Simulation summary

SrIr3Ga2 (space group P6/mmm) / rev-vdW-DF2 / enthalpy of formation -0.40 eV atom⁻¹
CaLaPd2As2 (space group P-3m1), +2.4% uniaxial strain along [11-20] / r2SCAN meta-GGA (remark: doubtful) / energy relative to the unstrained structure 3.618 meV per atom
ordered Cd0.6Hg0.4Se (space group R3m) / PBEsol+D3 / enthalpy of formation -0.39 eV atom⁻¹
YScPt2Sb2 (space group P-4m2) / GGA-PBEsol / crystal density 9.615 g cm⁻³ / mean nearest-neighbour distance 2.767 Å / mean interatomic distance between yttrium and its 4 nearest neighbouring atoms 2.829 Å / mean interatomic distance between scandium and its 4 nearest neighbouring atoms 2.736 Å
TiPd2Cu (space group I4/mmm) / r2SCAN+SOC / mean atomic volume 14.1 Å3/atom
Nb2CuC (space group R-3m) / HSE06 hybrid DFT / C13 114.6 GPa / C33 212.4 GPa / C44 98.04 GPa / Poisson's ratio (Voigt–Reuss–Hill average) 0.265 / longitudinal wave speed c_L in a polycrystal 6.152 km s⁻¹ / v_t (polycrystal) 3.478 km s⁻¹
V7Al (space group Cmmm) / GGA-PBEsol / a-axis length 5.999 Å / length of lattice vector b 8.494 Å / c-axis lattice parameter 4.133 Å / crystal density 6.050 g cm⁻³ / mean nearest-neighbour distance 2.524 Å
NaLiAgSb (space group F-43m) / HSE06 hybrid DFT (remark: doubtful: it includes the strain energy of another functional's geometry) / enthalpy of formation -0.45 eV atom⁻¹
ordered Ga0.5Al0.5N (space group R3m), uniaxial [11-20] strain of +1%, laterally clamped / HSE06 hybrid DFT / calculated minimum direct energy gap 3.920 eV
Cs2CaI2Cl2 (space group I4/mmm) / HSE06 hybrid DFT (remark: doubtful: it includes the strain energy of another functional's geometry) / mixing energy relative to Cs2CaI4 and Cs2CaCl4 in the I4/mmm structure 64.74 meV per atom
TiAs (space group P-6m2) / GGA-PBEsol / magnetic moment per atom 0.37 Bohr magnetons per atom
Sr2AgP (space group R-3m) / GGA-PBEsol / electron effective mass 0.24 m_0